optB88-vdW//rev-vdW-DF2 run on surface reaction AlH2Cl* → AlH2* + Cl* on the Al-terminated γ-TiAl(110) surface (remark: the same calculation in rev-vdW-DF2 missed its lab check; a bond is so stretched that an adsorbate may be little more than its pieces) finished: energy barrier for the surface reaction from the adsorbed initial state = 0.52 eV
B3LYP-D4/C-PCM with no outer waters run on aqueous C6H6NO6³⁻, singlet; ligand, in any protonation state: nitrilotriacetate finished: zero-point energy (ZPE) = 333.8 kJ/mol
r²SCAN molecular dynamics run on initially bare monoclinic HfO2(-111), then modified (O replaced by 2 Cl: 0.8 per nm²), recoil ejection of Cl from the surface, kick along the outward normal to the Cl atom, which has 2 Cl-Hf bonds to the surface and lies 0.20 Å below the highest atom, 1.31 nm² cell at 0 K, one trajectory after a recoil of 6.731 eV (remark: the fragment may still share charge with the slab where its flight was stopped) finished: height of the Cl atom above its initial position at 80.31 fs = 3.54 angstrom
r²SCAN-D4/SMD//B3LYP-D4 run on aqueous Ga-O scission with H3PO4 as the etching species (Ga(OH)F(H2O)-OGa(OH)2(H2O) cluster for Ga2O3), 3 additional explicit H₂O, etchant at 1 mol L⁻¹, path starting with binding of the new group at the metal center (remark: this method missed its lab check; the metal has fewer neighbors than in many solids, so may react far more easily than its film; the metal may hold too few waters; ωB97M-V's barriers on metals are below measured ones; forms with a further bridge, which can be much lower, were left out) finished: Gibbs free energy barrier at 25 °C (largest rise from the reactants or any preceding minimum) = 46.4 kJ/mol, log10 of the Eyring rate constant per bond (s⁻¹) at 25 °C and 1 M etchant = 4.7
LAK with a full core hole on r²SCAN geometries run on amorphous multicomponent oxide with In, Ga and Zn cations in a mole ratio of 10:1:1, O atom (neighbours In at 2.07 Å (which has 5 O), In at 2.14 Å (6 O), In at 2.15 Å (5 O), In at 2.19 Å (6 O)), defect-free quenched configuration #1, spectral broadening 1 eV, measured ZnO peak used as the energy calibration standard (remark: not checked against measurements; a learned potential made the glass) finished: cross section at the 1st of 4 maxima in the O K-edge NEXAFS spectrum = 0.95 Mb, O K-edge XAS peak cross-section (peak 2 of 4) = 0.67 Mb, σ_abs at the 3rd of 4 O K-edge peaks = 0.72 Mb, photoabsorption cross-section σ at O K-edge peak 4 of 4 = 0.66 Mb
r²SCAN run on amorphous ternary oxide containing gallium and zinc in a mole ratio of 1 to 2, Ga atom (neighbours O at 1.84, 1.85 and 1.89 Å; nearest metal Zn at 2.61 Å; 1.78 Å from the defect) with the most spin in its sphere at an O vacancy (charge +1; the missing O was bonded to 1 Ga and 2 Zn; nearest metals Zn at 1.6 Å, Ga at 1.8 Å, Zn at 2.4 Å, Ga at 3.2 Å and Zn at 3.4 Å) (remark: a learned potential made the glass; this form is never the stable one in HSE06) finished: s contribution to the local spin moment in the PAW sphere = 0.069 electrons, p-projected spin density integrated over the atomic PAW sphere = 0.090 electrons, n_d↑ − n_d↓ in the atom's PAW sphere = 0.011 electrons
HSE06 run on near-interfacial V_O in an amorphous Al2O3/In3GaZn2O8 bilayer, both layers amorphous, 0.4 Å deep in a-Al2O3, measured from interface 2 (remark: one site in one model; a metastable level; includes a wider rearrangement of the stack; this method missed its lab check) finished: thermodynamic charge-state transition energy (+1/0) measured from the valence band top of amorphous In3GaZn2O8 = 2.00 eV
RPBE run on supported Cu_5 cluster on W(110) with a half-monolayer (2×1) adlayer of O in 3-fold hollows, no reaction with the surface (remark: the same calculation in r2SCAN+rVV10 missed its lab check; a larger cell may hold a lower, longer shape; rests on an intact structure that is metastable against reacting with the surface) finished: energy of the heaped or upright form less the flat-lying form = -0.22 eV
HSE06-D3(BJ)//r²SCAN+rVV10 run on amorphous Al2O3 film surface with an areal OH density of 7.2/nm², inhibitor layer of FC6H4NH2 (bound by FC6H4NH2 + OH* → C6H5NF* + H2O), slab cell with a surface area of 1.11 nm² (remark: r2SCAN+rVV10 missed its lab check on layers' densities and losses; one patch of a glass that a learned potential made; the slab has a lower form) finished: differential adsorption reaction energy per molecule, 0 → 0.9 molecules/nm² (negative = exothermic) = -0.12 eV, differential adsorption reaction energy per molecule, 0.9 → 1.8 molecules/nm² (negative = exothermic) = -0.13 eV, differential adsorption reaction energy per molecule, 1.8 → 2.7 molecules/nm² (negative = exothermic) = 0.04 eV
HSE06 run on m-phase Hf0.5Zr0.5O2 (P21/c), Y dopant at 6.25% of cation sites, O vacancies at 1.56% (charge-compensating) and 1.56% (uncompensated) of O sites, stress-free, Hf15Zr15Y2O62 SQS supercell, one configuration (remark: not checked against measurements; only r2SCAN+rVV10 found the lowest electronic state) finished: ε_r^S (static, mean) = 18.6, average high-frequency dielectric constant ε_∞ = 4.56, minimum principal value of the static relative permittivity tensor at fixed strain = 17.0, intermediate principal component of the static permittivity tensor (clamped) = 18.7, maximum principal static dielectric constant, strain-clamped = 20.1
transition-state theory on rev-vdW-DF2//r²SCAN+rVV10 run on methylated a-SiO2 (SiOCH model) with 2.8 Si-CH3 and 1.4 OH per nm², reaction O-H* + Si(nBu)(OH)3 → O-Si(nBu)(OH)2* + H2O (Si(nBu)(OH)3 = butyltrihydroxysilane), supercell area 1.45 nm², p_gas = 10 Pa (remark: this method missed its lab check on sticking probabilities; one patch of a glass that a learned potential made; the slab may have a lower form; with estimated vibrations) finished: base-10 logarithm of the per-site net rate in s⁻¹ at 150 °C, assuming no competing reactions = -7.2, base-10 logarithm of the per-site net rate in s⁻¹ at 250 °C, assuming no competing reactions = -6.4, base-10 logarithm of the per-site net rate in s⁻¹ at 350 °C, assuming no competing reactions = -5.9, base-10 logarithm of the per-site net rate in s⁻¹ at 450 °C, assuming no competing reactions = -5.5
r²SCAN+rVV10 run on MoO2Cl2 at the mono-H-terminated Si(111) surface, one H per topmost Si, undissociated, 0.87 molecules/nm² (remark: at best metastable, as a reacted form is lower in r2SCAN+rVV10) finished: E_def(surface) = 0.01 eV, ΔE_def of the adsorbate = 0.01 eV, interaction energy between the deformed adsorbate and the deformed surface = -0.32 eV, ΔE_c,nl on adsorption (nonlocal dispersion term) = -0.23 eV, ΔE_ZPE on adsorption = 0.01 eV, highest-frequency harmonic mode of the adsorbate = 1030 cm⁻¹
optB88-vdW//r²SCAN+rVV10 run on bare Mo(110) slab, inhibitor layer of imidazole (bound by imidazole → C3H3N2* + ½ H2), slab cell with a surface area of 1.54 nm² (remark: r2SCAN+rVV10 missed its lab check on layers' densities and losses) finished: saturated surface coverage, with filling stopped when sites run out or the energy gain per further molecule is more than 2.0 eV below that of the first = 5.9 molecules per nm²
r²SCAN+rVV10//rev-vdW-DF2 run on Ru(0001) slab with an AlCl adsorbate layer, lateral cell area: 1.02 nm² (remark: not checked against measurements; the surface itself rearranges) finished: mean energy of adsorption per adsorbed species at 12.8 nm⁻² (more negative = stronger binding, zero = unbound) = -3.21 eV
r²SCAN-D4//PBE0-D3(BJ) run on gas-phase reaction MoO2Cl2 + SiH4 → MoO2HCl + SiH3Cl (remark: not checked against measurements) finished: enthalpy of activation at 298 K (one step, relative to separated reactants) = 104.2 kJ/mol
HSE06 run on zinc-blende AlP (F-43m), Si on P's site (remark: not checked against measurements) finished: (+/0) level relative to the valence band maximum = 0.22 eV, (+/0) level's depth below the conduction band minimum = 2.07 eV, (0/−) level relative to the valence band maximum = 0.74 eV, (0/−) level's depth below the conduction band minimum = 1.54 eV
r²SCAN+rVV10 run on monoclinic (P21/c) ZrO2 with Ga on 6.25% of the cation sites and compensating vacancies on 1.56% of the O sites, clamped to the polar phase's (001) plane at -3% biaxial strain, in its own lowest orientation, one quasi-random Zr30Ga2O63 cell finished: average effective coordination number of Ga = 5.2, average bond length of Ga = 1.972 angstrom, average effective coordination number of Zr = 6.5, average bond length of Zr = 2.110 angstrom, average effective coordination number of O = 3.3, average bond length of O = 2.102 angstrom
RPBE on rescaled PBEsol geometries run on Ir (Fm-3m), step along [010] on the (100) surface, unreconstructed, one layer high (remark: the same calculation in r2SCAN+rVV10 missed its lab check; not converged with the slab's thickness or the k-mesh) finished: step energy per unit length normalized to that of the step along [011] = 2.01
HSE06+rVV10 on r²SCAN+rVV10 geometries run on one antimony atom on an unsupported, defect-free monolayer of GaSe (remark: the same calculation in r2SCAN+rVV10 missed its lab check) finished: binding strength at the deepest site, measured from the isolated atom (positive if bound) = 0.25 eV, saddle-point energy for passing through, measured from the free-atom limit = 0.80 eV
PBE0-D3(BJ)//ωB97X-D3(BJ) run on gas-phase EI fragmentation pathway Ru(CO)4(N2) + e⁻ → [Ru(CO)4]⁺ + N2 + 2e⁻ (remark: not checked against measurements) finished: thermodynamic energy threshold E_thr at 0 K = 7.84 eV
r²SCAN+rVV10//rev-vdW-DF2 run on adlayer of RuCp on Ru/Si-terminated CsCl-type RuSi(110), lateral cell area: 1.7 nm² (remark: not checked against measurements; may be too high, as it was run without spin) finished: E_f per adsorbate at 4.1 nm⁻² (average, referenced to Ru(s), CH4(g) and H2(g)) = 6.25 eV
r²SCAN run on β-Ga2O3 (C2/m), interstitial C, net spin 0 μB at charge 0 and 1 μB at charge -1, in a metastable form at charge 0 (remark: this method missed its lab check) finished: (0/−) level relative to the valence band maximum = 2.67 eV, (0/−) level's depth below the conduction band minimum = 0.35 eV
harmonic transition-state theory on r²SCAN+rVV10//rev-vdW-DF2 run on reaction HI* → H* + I* on Sc/Si-terminated ScSi(010) (axes c < a < b) (remark: the same calculation in rev-vdW-DF2 missed its lab check on barriers; the program warned about an electronic state; the saddle is mainly another motion than the bond's breaking) finished: base-10 logarithm of the per-site reverse rate constant in s⁻¹ at 300 °C and unit coverages = -10.8
PBE0-D3(BJ)//ωB97X-D3(BJ) run on gaseous Sn(vinyl), name: vinyltin (remark: not checked against measurements) finished: vertical ionization energy = 6.77 eV, first adiabatic ionization energy = 6.74 eV, vertical electron affinity = 1.05 eV, EA (adiabatic) = 1.11 eV, vertical detachment energy of the anion = 1.12 eV